Computed values

CHCHCHCC on Mo(111)
functional: rev-vdW-DF2
remark: this method missed its lab check
formation energy referenced to gas-phase CH4 and H2: 3.68 eV